DFT results

formula & system & theory & remark & result \\
\hline
a-InGaZnO$_4$ (cooling rate 270 K/ps) & Zn atom (neighbours O at 1.91, 1.95, 2.03 and 2.05 Å; H at 1.79 Å; nearest metal Ga at 3.05 Å; 1.79 Å from the defect) at interstitial H (charge 0; as H on metal; nearest metals Zn at 1.8 Å, Zn at 2.0 Å, In at 2.3 Å, Ga at 2.7 Å and Ga at 3.1 Å) & LAK on r2SCAN geometries & a learned potential made the glass; the isotropic part lacks core polarization; this form is never the stable one in HSE06 & A$_{iso}$(⁶⁷Zn) -63.2 MHz; smallest-magnitude ⁶⁷Zn A-tensor principal component -52.5 MHz; ⁶⁷Zn hyperfine principal value (intermediate in magnitude) -56.9 MHz; principal value of A(⁶⁷Zn) with the largest magnitude -80.2 MHz \\
amorphous InZnO_x (In/Zn = 1/2) & Zn atom (neighbours O at 2.00, 2.01, 2.03, 2.31, 2.33 and 2.45 Å; nearest metal Zn at 2.81 Å; 4.63 Å from the defect) at an O vacancy (charge +1; the missing O was bonded to 2 In and 1 Zn; nearest metals Zn at 1.7 Å, In at 1.8 Å, In at 2.3 Å, In at 3.3 Å and Zn at 3.6 Å) & r2SCAN meta-GGA & not checked against measurements; a learned potential made the glass; the isotropic part lacks core polarization; this form is never the stable one in HSE06 & A$_{iso}$(⁶⁷Zn) 5.3 MHz; smallest-magnitude ⁶⁷Zn A-tensor principal component 4.8 MHz; ⁶⁷Zn hyperfine principal value (intermediate in magnitude) 4.9 MHz; principal value of A(⁶⁷Zn) with the largest magnitude 6.2 MHz \\
amorphous GaZnO_x (Ga/Zn = 1/1) & Zn atom (neighbours O at 1.98, 2.00, 2.05 and 2.16 Å; H at 1.76 Å; nearest metal Ga at 3.05 Å; 1.76 Å from the defect) at interstitial H (charge 0; as H on metal; nearest metals Zn at 1.8 Å, Ga at 2.6 Å, Ga at 2.7 Å, Ga at 2.8 Å and Ga at 2.9 Å) & LAK on r2SCAN geometries & a learned potential made the glass; the isotropic part lacks core polarization; this form is never the stable one in HSE06 & A$_{iso}$(⁶⁷Zn) -12.6 MHz; smallest-magnitude ⁶⁷Zn A-tensor principal component 7.0 MHz; ⁶⁷Zn hyperfine principal value (intermediate in magnitude) -14.7 MHz; principal value of A(⁶⁷Zn) with the largest magnitude -30.0 MHz \\
amorphous Ga-Zn oxide (Ga:Zn = 1:2) & Zn atom (neighbours O at 1.87, 1.94 and 1.95 Å; nearest metal Zn at 2.98 Å; 2.09 Å from the defect) at an O vacancy (charge +1; the missing O was bonded to 1 Ga and 3 Zn; nearest metals Ga at 2.0 Å, Zn at 2.1 Å, Zn at 2.3 Å, Zn at 2.4 Å and Zn at 3.5 Å) & LAK on r2SCAN geometries & not checked against measurements; a learned potential made the glass; the isotropic part lacks core polarization; this form is never the stable one in HSE06 & A$_{iso}$(⁶⁷Zn) 27.2 MHz; smallest-magnitude ⁶⁷Zn A-tensor principal component 21.7 MHz; ⁶⁷Zn hyperfine principal value (intermediate in magnitude) 25.2 MHz; principal value of A(⁶⁷Zn) with the largest magnitude 34.9 MHz \\
amorphous GaZnO_x (Ga/Zn = 1/5) & metal with the most spin at an O vacancy holding one H (charge 0; with one electron trapped on metals) & r2SCAN meta-GGA & not checked against measurements; a learned potential made the glass; the isotropic part lacks core polarization; such forms are almost never the stable ones; most sites may ionize in a larger cell & isotropic ⁶⁷Zn hyperfine coupling (mean over 5 sites where that is Zn) 384 MHz; isotropic ⁶⁷Zn hyperfine coupling (lowest of 5 sites where that is Zn) 331 MHz; isotropic ⁶⁷Zn hyperfine coupling (highest of 5 sites where that is Zn) 502 MHz; scatter (1σ) of the isotropic ⁶⁷Zn hyperfine coupling (over 5 sites where that is Zn) 70 MHz \\
amorphous indium gallium zinc oxide with an atomic ratio of In:Ga:Zn = 1:3:6 & Zn atom (neighbours O at 1.95, 2.00, 2.02 and 2.10 Å; nearest metal Ga at 2.61 Å; 1.98 Å from the defect) at an O vacancy (charge +1; the missing O was bonded to 1 Ga and 3 Zn; nearest metals Ga at 1.6 Å, Zn at 2.0 Å, Zn at 2.0 Å, Zn at 2.6 Å and Zn at 3.5 Å) & HSE06 on r2SCAN geometries & not checked against measurements; a learned potential made the glass; the isotropic part lacks core polarization; this form is never the stable one in HSE06 & A$_{iso}$(⁶⁷Zn) -7.5 MHz; smallest-magnitude ⁶⁷Zn A-tensor principal component -6.1 MHz; ⁶⁷Zn hyperfine principal value (intermediate in magnitude) -7.9 MHz; principal value of A(⁶⁷Zn) with the largest magnitude -8.6 MHz \\
amorphous In-Zn oxide (In:Zn = 1:3) & Zn atom (neighbours O at 1.92, 1.94 and 1.98 Å; H at 1.68 Å; nearest metal Zn at 2.80 Å; 1.68 Å from the defect) at an O vacancy holding two H (charge +1; as two H on metals; the missing O was bonded to 1 In and 3 Zn; nearest metals Zn at 1.9 Å, Zn at 2.1 Å, Zn at 2.2 Å, In at 2.4 Å and Zn at 3.0 Å) & HSE06 on r2SCAN geometries & a learned potential made the glass; the structure isn't a minimum in HSE06; the isotropic part lacks core polarization; this form is never the stable one in HSE06 & A$_{iso}$(⁶⁷Zn) -7.6 MHz; smallest-magnitude ⁶⁷Zn A-tensor principal component 11.4 MHz; ⁶⁷Zn hyperfine principal value (intermediate in magnitude) -16.5 MHz; principal value of A(⁶⁷Zn) with the largest magnitude -17.6 MHz \\
amorphous In-Ga-Zn oxide (In:Ga:Zn = 5:1:6) & Zn atom (neighbours O at 1.96, 1.97, 1.98 and 2.11 Å; H at 1.74 Å; nearest metal Zn at 2.90 Å; 1.74 Å from the defect) at interstitial H (charge 0; as H on metal; nearest metals Zn at 1.7 Å, In at 2.5 Å, Zn at 3.1 Å, In at 3.1 Å and In at 3.3 Å) & LAK on r2SCAN geometries & a learned potential made the glass; the structure isn't a minimum in HSE06; the isotropic part lacks core polarization; this form is never the stable one in HSE06 & A$_{iso}$(⁶⁷Zn) -82.0 MHz; smallest-magnitude ⁶⁷Zn A-tensor principal component -71.0 MHz; ⁶⁷Zn hyperfine principal value (intermediate in magnitude) -76.0 MHz; principal value of A(⁶⁷Zn) with the largest magnitude -101 MHz \\
amorphous InZnO_x (In/Zn = 1/5) & Zn atom (neighbours O at 1.91, 1.92 and 1.95 Å; nearest metal Zn at 2.69 Å; 2.02 Å from the defect) at an O vacancy (charge +1; the missing O was bonded to 1 In and 4 Zn; nearest metals Zn at 2.0 Å, Zn at 2.0 Å, Zn at 2.0 Å, In at 2.5 Å and Zn at 2.7 Å) & HSE06 on r2SCAN geometries & not checked against measurements; a learned potential made the glass; it may ionize in a larger cell; the isotropic part lacks core polarization; this form is never the stable one in HSE06 & A$_{iso}$(⁶⁷Zn) 120 MHz; smallest-magnitude ⁶⁷Zn A-tensor principal component 111 MHz; ⁶⁷Zn hyperfine principal value (intermediate in magnitude) 113 MHz; principal value of A(⁶⁷Zn) with the largest magnitude 135 MHz \\